Calculated properties

L12 Fe₃Pt | PBEsol | density of electronic states g(E) within roughly 0.4 eV on either side of the Fermi level 1.244 states/eV per atom | spin polarisation of the electronic states near the Fermi level -25.97 % | maximum site-projected spin moment 2.620 Bohr magnetons [experiment: ordered moment 2.7 μB (Cu3Au type, for Fe, 4.2 K, atomically ordered)]
La₂PtNi₃As₄ (C222) | PBEsol | density of electronic states g(E) within roughly 0.4 eV on either side of the Fermi level 0.490 states/eV per atom